Crystal & Space group & Case & Method & Remark & Formation enthalpy [eV/atom] & measured \\
\hline
tetragonal SrMg$_{4}$Ge$_{3}$ & #123 & - & rev-vdW-DF2 & doubtful: it includes the strain energy of another functional's geometry & -0.40 & - \\
Pd2CuSn & P4/mmm & - & DFT-LDA & - & -0.39 & - \\
tetragonal PbZnO$_{2}$ & #99 & - & LAK & doubtful: it includes the strain energy of another functional's geometry & -1.40 & - \\
monoclinic Pd$_{8}$SbP$_{2}$ & #12 & - & r2SCAN+SOC & doubtful: it includes the strain energy of another functional's geometry & -0.49 & - \\
CoNiCu5 & Cm & - & HSE06 hybrid DFT & doubtful: it includes the strain energy of another functional's geometry & 0.09 & - \\
cubic WMn$_{2}$ & #227 & - & RPA@r2SCAN & - & -0.06 & - \\
tetragonal BaMoS$_{4}$ & #88 & - & optPBE-vdW & - & -1.21 & - \\
monoclinic Y$_{3}$ScIn$_{4}$O$_{12}$ & #6 & - & DFT (PBEsol) & - & -2.57 & - \\
tetragonal CaPdSi$_{2}$Ge & #107 & - & GAM & doubtful: it relaxed to a cell whose proportions differ from the given one's by over 8% & -0.25 & - \\
monoclinic MgHg$_{2}$S$_{3}$ & #8 & Cm configuration & PET-OMAD-S (machine-learned potential) & - & -0.59 & - \\
orthorhombic Ta$_{2}$NbB$_{4}$ & #71 & - & MS-B86bl & doubtful: it includes the strain energy of another functional's geometry & -0.78 & - \\
cubic Ti$_{3}$Ni & #223 & - & AM05 & doubtful: it includes the strain energy of another functional's geometry & -0.20 & - \\
tetragonal NbRhAuZn & #119 & - & r2SCAN meta-GGA & - & -0.26 & - \\
PbHgSeTe & P2/m & - & PET-OMat-S (machine-learned potential) & - & -0.22 & - \\
monoclinic P$_{2}$S$_{3}$O$_{2}$ & #15 & - & DFT-LDA & doubtful: it includes the strain energy of another functional's geometry & -0.37 & - \\
monoclinic ordered Hg$_{0.4}$Mg$_{0.6}$Se$_{0.6}$Te$_{0.4}$ & #8 & - & MACE-MPA-0 (machine-learned potential) & - & -0.73 & - \\
tetragonal ordered Mg$_{0.25}$Cd$_{0.75}$S & #121 & - & r2SCAN meta-GGA & - & -1.01 & - \\
monoclinic Ag$_{2}$InGa$_{4}$ & #12 & - & r2SCAN meta-GGA & doubtful: it includes the strain energy of another functional's geometry & 0.10 & - \\
rhombohedral CsRb$_{2}$Ag$_{3}$BiSb & #160 & - & r2SCAN meta-GGA & - & -0.40 & - \\
orthorhombic Sc$_{2}$CoNiZn$_{2}$ & #51 & - & PET-OMat-S (machine-learned potential) & - & -0.37 & - \\
rhombohedral As$_{4}$Se$_{3}$ & #166 & - & HSE06+D3(BJ) & doubtful: it includes the strain energy of another functional's geometry & -0.04 & - \\
tetragonal GeSb$_{2}$Se$_{4}$ & #119 & - & DFT (PBEsol) & - & -0.17 & - \\
Bi2Se3 & P-3m1 & - & rev-vdW-DF2 & - & -0.38 & Bi2Se3 (R-3m): formation enthalpy = -33.5 kcal/mol (298 K, high-temperature calorimetry) \\
rhombohedral Al$_{3}$SbO$_{7}$ & #160 & - & MACE-MPA-0 (machine-learned potential) & - & -2.47 & - \\
rhombohedral V$_{2}$InN & #160 & - & PET-OMAD-S (machine-learned potential) & - & -0.73 & - \\
cubic SiP$_{2}$ & - & - & DFT (PBEsol) & - & -0.22 & - \\
cubic Fe$_{7}$Ru & #225 & - & r2SCAN+rVV10 & - & 0.15 & - \\
Pd2PtCd2Se8 & C2/m & - & DFT (PBEsol) & - & -0.30 & - \\
CoGe2 & I4/mmm & - & WC & - & 0.16 & - \\
orthorhombic BaLaNaS$_{3}$ & #63 & - & MACE-MPA-0 (machine-learned potential) & - & -1.81 & - \\
Mn4Pt5 & I4/mmm & - & r2SCAN meta-GGA & not the ground state & -0.56 & - \\
monoclinic Bi$_{2}$TaSbO$_{8}$ & #13 & - & DFT (PBEsol) & - & -1.70 & - \\